DFT results

B3LYP-D4/C-PCM with no outer waters predicts that aqueous [ScF2(OH)(H2O)3] (distorted octahedral, singlet) has an interatomic distance between bonded scandium and fluorine atoms of 1.948 Å, a Sc–OH bond length of 1.981 Å, a shortest bond distance between scandium and an aqua ligand of 2.275 Å and a Sc–H2O bond length (max) of 2.300 Å.